First-principles data

r2SCAN+U gives InCrO4 (Cmcm) a √⟨u_a²⟩ of In at 298 K of 0.085 angstrom, an rms displacement of In along the b axis at 298 K of 0.090 angstrom, a √⟨u_c²⟩ of In at 298 K of 0.067 angstrom, a √⟨u_a²⟩ of Cr at 298 K of 0.067 angstrom, an rms displacement of Cr along the b axis at 298 K of 0.084 angstrom and a √⟨u_c²⟩ of Cr at 298 K of 0.075 angstrom.
r²SCAN predicts that NaBa2O (Cmme) has a resistivity ρa at room temperature of 24 μΩ·cm, a ρ (I ∥ b) at room temperature of 21 μΩ·cm and an electrical resistivity along the c axis at room temperature of 36 μΩ·cm.
r2SCAN+U and HSE06 predicts that La2CrSbO7 (Imma) has a highest polar longitudinal optical phonon frequency of 700 cm⁻¹.
r2SCAN+rVV10 predicts that K2HI (Pnma) (remark: without LO-TO splitting) has a highest-frequency Γ mode without LO–TO splitting of 711 cm⁻¹.
HSE06 with spin–orbit coupling predicts that BiScS3 (P21/m) has an intrinsic conductivity per unit relaxation time (σ/τ) along the best-conducting principal axis at T = 900 K of 0.0023 ×10¹⁸ per Ω m s, a second-highest principal conductivity over scattering time at 900 K without doping of 0.0019 ×10¹⁸ per Ω m s and an undoped electrical conductivity over relaxation time along the third principal axis at 900 K of 0.00043 ×10¹⁸ per Ω m s.
r²SCAN gives AgSc5S8 (F-43m) a largest linear electro-optic coefficient of 0.74 pm/V, a (n³r)_max of 12.6 pm/V, a maximum electro-optic figure of merit n³r/ε (ε along the field) of 0.91 pm/V and an index of refraction of 2.573.
r2SCAN+rVV10 predicts that CuAlSnSe4 (I-4) has a single-axis rms displacement u_rms (Cu, 298 K) of 0.133 angstrom, a single-axis rms displacement u_rms (Al, 298 K) of 0.103 angstrom, a single-axis rms displacement u_rms (Sn, 298 K) of 0.103 angstrom and a single-axis rms displacement u_rms (Se, 298 K) of 0.106 angstrom.
r²SCAN predicts that YAl (Cmcm) has a √⟨u_a²⟩ of Y at 298 K of 0.092 angstrom, an rms displacement of Y along the b axis at 298 K of 0.086 angstrom, a √⟨u_c²⟩ of Y at 298 K of 0.097 angstrom, a √⟨u_a²⟩ of Al at 298 K of 0.102 angstrom, an rms displacement of Al along the b axis at 298 K of 0.092 angstrom and a √⟨u_c²⟩ of Al at 298 K of 0.086 angstrom.
r2SCAN and r2SCAN+rVV10 gives CsLi2(NH2)3 (Cmcm) (remark: has imaginary modes) a clamped-ion dielectric permittivity ε(∞) of 2.78, an index of refraction of 1.67, a birefringence of 0.114, a normal-incidence reflectivity from ε∞ of 0.062, an optical polarizability of 11.3 Å³ per formula unit and a highest polar longitudinal optical phonon frequency of 3497 cm⁻¹.
HSE06 with spin–orbit coupling gives n-type carriers in Y(SeO4)F (C2/m) a max. power factor/τ (T = 300 K) of 6.7 ×10¹⁰ W/(m K² s), a max. power factor/τ (T = 600 K) of 19 ×10¹⁰ W/(m K² s) and a max. power factor/τ (T = 900 K) of 28 ×10¹⁰ W/(m K² s).
r²SCAN gives Sr5(AsO4)3F (P63/m) a √⟨u_c²⟩ of Sr at 298 K of 0.083 angstrom, an rms displacement of Sr perpendicular to c at 298 K of 0.097 angstrom, a √⟨u_c²⟩ of As at 298 K of 0.078 angstrom, an rms displacement of As perpendicular to c at 298 K of 0.076 angstrom, a √⟨u_c²⟩ of O at 298 K of 0.116 angstrom and an rms displacement of O perpendicular to c at 298 K of 0.123 angstrom.
r²SCAN predicts that La4VOSe6 (P63mc) (at 600 K) has a frequency below which phonons contribute 50% of κL in 100 nm grains of 55 cm⁻¹ and a frequency below which phonons contribute 90% of κL in 100 nm grains of 142 cm⁻¹.
r2SCAN with spin–orbit coupling gives n-type carriers in tin(II) monofluorophosphate (SnPO3F) (P21/c) a Seebeck coefficient α for a doping density of 1e+18/cm³ at 600 K of -535 μV K⁻¹, a Seebeck coefficient α for a doping density of 1e+19/cm³ at 600 K of -338 μV K⁻¹, a Seebeck coefficient α for a doping density of 1e+20/cm³ at 600 K of -156 μV K⁻¹ and a Seebeck coefficient α for a doping density of 1e+21/cm³ at 600 K of -42 μV K⁻¹.
r2SCAN+rVV10 gives Ba4CaSe5 (R-3m) (T/K = 600) a κ_lat (a axis) of 1.9 W m⁻¹ K⁻¹, a lattice thermal conductivity along the b axis of 1.9 W m⁻¹ K⁻¹ and a lattice thermal conductivity κl in the c direction of 1.7 W m⁻¹ K⁻¹.
r²SCAN gives TiMnRhSi (F-43m) a mean phonon frequency ⟨ω⟩ for Ti atoms of 278 cm⁻¹, a mean phonon frequency ⟨ω⟩ for Mn atoms of 254 cm⁻¹, a mean phonon frequency ⟨ω⟩ for Rh atoms of 194 cm⁻¹ and a mean phonon frequency ⟨ω⟩ for Si atoms of 306 cm⁻¹.
r2SCAN+U and HSE06 predicts that Y2MnO4(AsO4) (I-4m2) has a highest polar longitudinal optical phonon frequency of 937 cm⁻¹.
r²SCAN gives D022 tantalum trialuminide (I4/mmm) a wavenumber shift per unit pressure of the highest-lying mode of 4.0 cm-1/GPa, a mode Grüneisen parameter of the highest-frequency phonon of 1.56, a minimum Grüneisen coefficient of vibrational modes with wavenumbers of at least 50 cm-1 of 1.5 and a bulk modulus (K) of 143 GPa.
r²SCAN gives Mg2Rh4AlGe (P4/mmm) a phonon cutoff energy of 47 meV.
r2SCAN+U+rVV10 gives FeSb2F8 (P-1) an E_f of -2.5 eV/atom.
HSE06 predicts that CuC2N3 (Cmcm) has a clamped-ion dielectric permittivity ε(∞) of 3.85, an index of refraction of 1.96, a birefringence of 0.787, a normal-incidence reflectivity from ε∞ of 0.105 and an optical polarizability of 8.86 Å³ per formula unit.
HSE06 with spin–orbit coupling gives Ba2Bi2S5 (C2/m) an intrinsic electron or hole concentration at 600 K of 3.9e+14 per cm³ and an intrinsic electron or hole concentration at 900 K of 5.5e+16 per cm³.
r2SCAN+rVV10 predicts that AgMg2AlSe4 (I-42m) has a lattice vibrational free energy at 50 K of 33 meV atom⁻¹, a lattice vibrational free energy at 100 K of 28 meV atom⁻¹, a lattice vibrational free energy at 200 K of 7 meV atom⁻¹, a lattice vibrational free energy at 298 K of -24 meV atom⁻¹, a lattice vibrational free energy at 600 K of -162 meV atom⁻¹ and a lattice vibrational free energy at 1000 K of -404 meV atom⁻¹.
r²SCAN predicts that Ba2SnOF6 (Cc) has a wavenumber ν̃ of the most intense IR line of 799 cm⁻¹, an intensity of the strongest IR band of 389 km/mol, an IR intensity summed over all modes of 2680 km/mol and a highest polar longitudinal optical phonon frequency of 832 cm⁻¹.
r2SCAN+rVV10 and r2SCAN predicts that In2Se3 (Cc) has a position of the strongest Raman peak of 140 cm⁻¹, a percentage share of the strongest Raman line in the spectrum's area of 51, a Raman scattering efficiency of the most intense mode of 7400 ×10⁻⁹ per cm per sr, a summed Raman efficiency ΣS_i (all peaks) of 15000 ×10⁻⁹ per cm per sr and a mean ε∞ of 7.01. When In2Se3 (phase not stated) is measured, the electronic permittivity is 9.53.
r2SCAN with spin–orbit coupling predicts that Bi2Sb2S3 (R-3m) (remark: The undoped crystal's own electrons and holes change the coefficient by 10 μV/K or more up to 10¹⁸ per cm³ at 300 K, up to 10²⁰ at 600 K and up to 10²⁰ at 900 K, and the second set's often at heavier doping and lower temperature too. Those values, of which some even have their sign reversed, hang on the gap, and on giving electrons and holes the same relaxation time. r2SCAN usually makes a gap too narrow. HSE06 gives these bands a gap of 0.20 eV) has an intrinsic electron or hole concentration at room temperature of 4.8e+17 per cm³, an intrinsic electron or hole concentration at 600 K of 1.1e+19 per cm³ and an intrinsic electron or hole concentration at 900 K of 4.8e+19 per cm³.
r²SCAN predicts that sodium orthoniobate (Na3NbO4) (C2/m) has a Fröhlich coupling constant α for electrons of 7.37, a dimensionless Fröhlich hole–phonon coupling constant of 15.6 and a mean polar LO phonon energy of 54 meV.
r2SCAN+rVV10 predicts that DySBr (Pmmn) (remark: without LO-TO splitting) has a highest-frequency Γ mode without LO–TO splitting of 312 cm⁻¹.
r2SCAN+U+rVV10 predicts that Ni(H2PO4)2·2H2O (P21/c) has a single-axis rms displacement u_rms (Ni, 0 K) of 0.042 angstrom, a single-axis rms displacement u_rms (H, 0 K) of 0.130 angstrom, a single-axis rms displacement u_rms (P, 0 K) of 0.045 angstrom and a single-axis rms displacement u_rms (O, 0 K) of 0.065 angstrom.
r2SCAN with spin–orbit coupling gives holes in AgScS2 (P-3m1) (remark: The undoped crystal's own electrons and holes change the coefficient by 10 μV/K or more up to 10¹⁸ per cm³ at 900 K, and the second set's often at heavier doping and lower temperature too. Those values hang on the gap, and on giving electrons and holes the same relaxation time. r2SCAN usually makes a gap too narrow. HSE06 gives these bands a gap of 1.91 eV) a Seebeck coefficient α for a doping density of 1e+18/cm³ at room temperature of 533 μV K⁻¹, a Seebeck coefficient α for a doping density of 1e+19/cm³ at room temperature of 346 μV K⁻¹, a Seebeck coefficient α for a doping density of 1e+20/cm³ at room temperature of 212 μV K⁻¹ and a Seebeck coefficient α for a doping density of 1e+21/cm³ at room temperature of 97 μV K⁻¹.
r²SCAN gives LiN3·H2O (P63/mcm) a ΔE_hull of 230 meV atom⁻¹, a cohesive energy of 3.90 eV/atom and a ρ of 1.67 g/cm³.
r2SCAN+rVV10 predicts that SrMnGe (P4/nmm) (T/K = 300) has a third-order force as a percentage of the second-order force for classical thermal displacements of 18, a percent 4-phonon contribution to τ⁻¹ of heat-carrying phonons of 8 and a coherences' conductivity κC as a percentage of total lattice thermal conductivity of 1.
r²SCAN predicts that SrAuIn2Ge (I4mm) has an a-axis plasma energy of 5.0 eV and a plasma energy along the c axis of 2.8 eV.